Calculated properties

Task: estimate the r2SCAN result for the Hᵢ-Hᵢ complex in MgO (magnesium oxide) (Fm-3m, #225) (charge 0, atom: Mg with 6 O at 1.92 to 2.14 Å, 2.6 Å from the defect).
Answer: ground-state partial charge on magnesium from Bader analysis 1.66 e and Δq_Bader(Mg) relative to the pristine bulk -0.01 e